{"formula": "(10-10) Ti6InSb2 surface", "sg": "P-62m", "case": "6.3 Å film", "xc": "DFT (r2SCAN)", "mean NN distance [angstrom]": 2.779, "extent of the slab's atomic coordinates along the surface normal [angstrom]": 4.310, "minimum atomic pair distance r_min [angstrom]": 2.738}
{"formula": "(010) Ba2GeO2Te2 surface", "sg": "P21/m", "case": "9.6 Å film", "xc": "DFT-PBEsol", "mean NN distance [angstrom]": 2.222, "extent of the slab's atomic coordinates along the surface normal [angstrom]": 8.036, "minimum atomic pair distance r_min [angstrom]": 1.793}
{"formula": "Y3Rh2Au3", "case": "(10-10) film, about 12 Å thick (on the ordered crystal's own axes), with Pd for the outermost Rh", "xc": "DFT-PBEsol", "mean NN distance [angstrom]": 2.807, "vertical distance between the top and bottom atoms [angstrom]": 10.53, "substituent–host nearest-neighbor distance in the film [angstrom]": 2.796}
{"formula": "(110) Sc3Ru2Ga surface", "sg": "P4/mmm", "case": "9.1 Å film", "xc": "DFT (r2SCAN)", "mean NN distance [angstrom]": 2.725, "extent of the slab's atomic coordinates along the surface normal [angstrom]": 7.022, "minimum atomic pair distance r_min [angstrom]": 2.625}
{"formula": "Ti3Ni", "case": "(001) film, about 8 Å thick, with Fe for the outermost Ni", "xc": "DFT-PBEsol", "mean NN distance [angstrom]": 2.411, "vertical distance between the top and bottom atoms [angstrom]": 6.095, "substituent–host nearest-neighbor distance in the film [angstrom]": 2.253}
{"formula": "(10-10) LuCuIn surface", "sg": "P-62m", "case": "12.6 Å film", "xc": "DFT (r2SCAN)", "mean NN distance [angstrom]": 2.757, "extent of the slab's atomic coordinates along the surface normal [angstrom]": 11.20, "minimum atomic pair distance r_min [angstrom]": 2.679}
{"formula": "(100) ScRhPtSn surface", "sg": "I-4m2", "case": "6.3 Å film", "xc": "DFT (r2SCAN)", "mean NN distance [angstrom]": 2.703, "extent of the slab's atomic coordinates along the surface normal [angstrom]": 4.747, "minimum atomic pair distance r_min [angstrom]": 2.612}
{"formula": "(010) YbPd2Si surface", "sg": "Pnma", "case": "6.9 Å film", "xc": "DFT (r2SCAN)", "mean NN distance [angstrom]": 2.510, "extent of the slab's atomic coordinates along the surface normal [angstrom]": 5.960, "minimum atomic pair distance r_min [angstrom]": 2.356}
{"formula": "(100) TlFeSe2 surface", "sg": "C2/m", "case": "5.1 Å film", "xc": "DFT-PBEsol", "mean NN distance [angstrom]": 2.410, "extent of the slab's atomic coordinates along the surface normal [angstrom]": 3.673, "minimum atomic pair distance r_min [angstrom]": 2.234}
{"formula": "TiRu2Ni3Al4", "case": "(110) film, about 8 Å thick, with Si for the outermost Al", "xc": "DFT-PBEsol", "mean NN distance [angstrom]": 2.433, "vertical distance between the top and bottom atoms [angstrom]": 6.647, "substituent–host nearest-neighbor distance in the film [angstrom]": 2.332}
{"formula": "(110) PtAg5 surface", "sg": "P4/mmm", "case": "4.0 Å film", "xc": "DFT (r2SCAN)", "mean NN distance [angstrom]": 2.774, "extent of the slab's atomic coordinates along the surface normal [angstrom]": 2.124, "minimum atomic pair distance r_min [angstrom]": 2.665}
{"formula": "(100) LiBaGaP2 surface", "sg": "C2/m", "case": "16.2 Å film", "xc": "hybrid DFT (HSE06)", "mean NN distance [angstrom]": 2.545, "extent of the slab's atomic coordinates along the surface normal [angstrom]": 14.74, "minimum atomic pair distance r_min [angstrom]": 2.262}